Q: What does DFT-r2SCAN give for MnZn8 [I4/mmm]?
A: The shear modulus is 32 GPa and the Young's modulus is 87 GPa.

Q: What does DFT-r2SCAN give for Nd2Ni2Rh [Cmce]?
A: The shear modulus is 24 GPa and the Young's modulus is 67 GPa.

Q: What does DFT-r2SCAN give for PdLaSi$_2$ [Cmcm, No. 63]?
A: The shear modulus is 55 GPa and the Young's modulus is 141 GPa.

Task: estimate the DFT-r2SCAN result for Na3GeTaSi3O12 [Cc].
Answer: shear modulus 61 GPa and Young's modulus 156 GPa